Computed values

## amorphous SiBCN with 8% H (modelled as Si28B24N54C8H10), reaction Si-N + CH3OH → Si-OCH3 + H-N of one molecule with one Si-N bond, at one 1.77 Å bond picked for a low transition state, with the attacked Si bonded to 3 N and 1 C, and the leaving N to 1 H, 1 B and 1 Si at angles of 108° and 146° to the bond
r2SCAN+rVV10 results
remark: the glass is a bond-switching model; other bonds change too; this glass's gap and easiest reactions may be those of defects
zero-point correction to the energy of the molecule beside the bond before it reacts (relative to the free gas and the empty glass): 0.08 eV
zero-point correction to the transition-state energy (relative to the free gas and the empty glass): 0.07 eV
zero-point correction to the reaction energy (from the free gas and the empty glass): 0.14 eV